At the MACE-MPA-0 (machine-learned potential) level, Ni13CoIr2 [P4/mmm] (remark: doubtful: the cell is unstable against strain in DFT) shows an elastic stiffness constant C11 of 163.6 GPa, an elastic stiffness constant C12 of 245.6 GPa, an elastic stiffness constant C13 of 209.4 GPa, an elastic stiffness constant C33 of 286.6 GPa and an elastic stiffness constant C44 of 144.9 GPa.